Within HSE06, HfSrGeO$_{5}$ (C2/c) is found to have a mean atomic volume of 14.1 A^3/atom. ullmannite-type IrBiSe was studied in AMSET without the carriers' screening of phonons (r2SCAN's bands fitted to HSE06's, with spin-orbit coupling), where its AMSET-calculated mobility at 600 K for an electron concentration of 10¹⁹ cm⁻³ equals 67 cm2/V·s.